Computed values

Within r²SCAN, ZrVGe (space group I4/mmm) is found to have a maximum local magnetic moment of 1.26 μB, a μ0M of 0.00 T, an abs((N_↑ − N_↓)/(N_↑ + N_↓)) at EF of 0.0 % and a ferromagnetic stabilization energy relative to the lowest competing magnetic order of -48.9 meV per magnetic atom.
UHf2N4 (space group Cmcm) was studied in r²SCAN, where its maximum local magnetic moment equals 1.36 μB, its μ0M equals 0.00 T and its ferromagnetic stabilization energy relative to the lowest competing magnetic order equals -28 meV per magnetic atom.
Eu2YbAs2 (space group R-3) was studied in r²SCAN, where its maximum local magnetic moment equals 6.80 μB, its μ0M equals 1.17 T, its abs((N_↑ − N_↓)/(N_↑ + N_↓)) at EF equals 100 % and its ferromagnetic stabilization energy relative to the lowest competing magnetic order equals 14 meV per magnetic atom.
Within r2SCAN+U, Ca2Fe3O8 (space group P1) is found to have a maximum local magnetic moment of 3.85 μB, a μ0M of 0.00 T and a ferromagnetic stabilization energy relative to the lowest competing magnetic order of -45 meV per magnetic atom.
Within r²SCAN, Hf2Ti3Nb3Ge2 (space group I-4m2) is found to have a maximum local magnetic moment of 0.14 μB, a μ0M of 0.02 T, an abs((N_↑ − N_↓)/(N_↑ + N_↓)) at EF of 7 % and a ferromagnetic stabilization energy relative to the lowest competing magnetic order of 2 meV per magnetic atom.
CrVO5 (space group Pmn21) was studied in r2SCAN+rVV10, where its maximum local magnetic moment equals 0.72 μB, its μ0M equals 0.00 T and its ferromagnetic stabilization energy relative to the lowest competing magnetic order equals -2.8 meV per magnetic atom.
EuIr3P (space group P4/nmm) was studied in r²SCAN, where its maximum local magnetic moment equals 6.53 μB, its μ0M equals 0.84 T, its abs((N_↑ − N_↓)/(N_↑ + N_↓)) at EF equals 44 % and its ferromagnetic stabilization energy relative to the lowest competing magnetic order equals 8.6 meV per magnetic atom.
Within r2SCAN+U, Cs2KCrCl6 (space group Fm-3m) (remark: the magnetic order is undecided) is found to have a maximum local magnetic moment of 2.74 μB, a μ0M of 0.00 T and a ferromagnetic stabilization energy relative to the lowest competing magnetic order of 0.0 meV per magnetic atom.